DFT results

LAK on r2SCAN geometries run on amorphous InGaZnO4 (cooled at 270 K/ps), Zn atom (bonded to 4 O at 1.94 to 2.00 Å), defect-free, quenched sample 4 (remark: such values missed their lab check; a learned potential made the glass) finished: ⁶⁷Zn C_Q = -12.4 MHz